Calculated properties

When Ni on Ge's site in diamond-cubic Ge (Fd-3m) (neutral) is calculated with DFT-r2SCAN (remark: rough, as its electronic state depends on the k-points), the off-center displacement of Ni is 0.09 Å.